A surface O atom (bonded to 2 Ti, and to Ti of the adsorbate; 0.8 Å below the adsorbate-free surface's top heavy atom) beside intact adsorbed TiCl4 on hydroxylated anatase TiO2(001) at a terminal OH coverage of 4.7 nm⁻² (adsorbed at an areal density of 0.78/nm²) was studied in r2SCAN+rVV10 (remark: the real surface's full reconstruction is left out; a bond of the surface opens), where its smallest bonded O–Ti distance equals 2.18 Å, its longest O–Ti bond length equals 2.25 Å and its length of the O-Ti bond to the adsorbed species equals 1.75 Å.